Computed values

Calculations on Hf3Al3C5(0001) (P63/mmc) on top of SrIn2P2(0001) (P63/mmc) with r²SCAN+rVV10 yield a shortest distance across of 2.55 Å and an interface dipole of -1.66 eV.

Calculations on a W2B/Si(110) Schottky junction with r2SCAN meta-GGA yield an interface energy of 1.52 J/m².

With r²SCAN+rVV10 with dielectric-dependent hybrid r²SCAN band edges, we obtain for GaAs(110) (F-43m) deposited on CuInS2(110) (I-42d) a valence offset (film less substrate) of 0.40 eV.

Calculations on the TiS2/ML phosphorene contact with r²SCAN+rVV10 yield a unrelaxed work of separation of 0.323 J/m², a spacing of 3.254 Å, a work function of the contact of 5.886 eV and a change of vacuum level on adding the sheet of -0.649 eV.